First-principles data

| Compound | Space group | Case | Method | Remark | Result |
|---|---|---|---|---|---|
| MnGa2S3Te | P1 | Ti substituting for Ga (site 1 of 2), 1 in 10 | r2SCAN+rVV10 | doubtful: it includes the strain energy of another functional's geometry | ΔE_sub -0.82 eV |
| HfZrSiGeO8 | I-4m2 | - | SOGGA | - | θ_D^el 588.0 K |
| Ni9Sn2Sb | I4/mmm | - | DFT-HSE06 | - | DOS within ~0.4 eV of E_F 0.428 states/eV per atom |
| hafnium disilicide (HfSi2) | C2/c | Si-site Pd (next to 4 Hf and 4 Si), 1 of 20 replaced | SG4 | - | ΔE_sub -0.34 eV |
| Pb6TeSe3Br4 | P1 | - | rev-vdW-DF2 | doubtful: it includes the strain energy of another functional's geometry | ΔE_mix vs. C2/m Pb3Te2Br2 and C2/m Pb3Se2Br2 4.210 meV per atom |
| (10-10) La2PtAs2 surface | P63/mmc | film 7.5 angstroms in thickness | GAM | - | DOS within ~0.2 eV of E_F 0.507 states/eV per atom |
| Pd9AuSn2 | P4/mmm | neutral Sn-on-Pd antisite defect (site 1 of 4), pure-element reservoirs, 24-atom supercell | DFT-PBEsol | - | energy of formation -1.70 eV |
| Ba2ZrMnO6 | Fm-3m | - | DFT-PBEsol | not the ground state | ΔE_f -2.87 eV per atom |
| (100) W3CrB4 surface | Imm2 | film 7.7 angstroms in thickness | DFT-r2SCAN | - | DOS within ~0.2 eV of E_F 0.601 states/eV per atom |
| (100) CoPdNi surface | C2/m | film 15.9 angstroms in thickness | DFT-HSE06 | - | net spin moment 1.10 μB/atom |
| Hf5ZrC3O2 | P1 | - | MACE-MPA-0 (machine-learned potential) | - | transverse elastic wave velocity in the polycrystal 2.974 km/s; θ_D^el 416.1 K |
| bismuth oxytelluride (Bi2O2Te) | I4/mmm | - | DFT-HSE06 | - | calculated largest eigenvalue gap in the neighborhood of the Fermi level 0.289 eV; calculated electronic gap between occupied and empty levels 0.289 eV |
| Pd2Au2Ag3 | C2/m | - | DFT-r2SCAN | - | DOS within ~0.2 eV of E_F 0.287 states/eV per atom |
| (110) TiMnRh2 surface | P4/mmm | film 6.5 angstroms in thickness | DFT-PBEsol | - | mean nearest-neighbor separation 2.561 Å; film thickness t from the outermost nuclear positions 4.438 Å; closest atom–atom distance 2.488 Å |
| MoIr6Rh | P-6m2 | neutral Rh-on-Ir antisite defect (site 1 of 2), 24 atoms/cell | r2SCAN+D3(BJ)-ATM | - | DOS within ~0.4 eV of E_F 0.963 states/eV per atom |
| ZrSiO4 | I41/amd | Cd substituting for Zr, 1 in 6 | r2SCAN+rVV10 | doubtful: the moment doesn't fit the electron count, so bands are partly filled on this k-mesh | total magnetic moment per cell 1.875 μ_B; largest atomic spin magnetic moment 0.148 μ_B |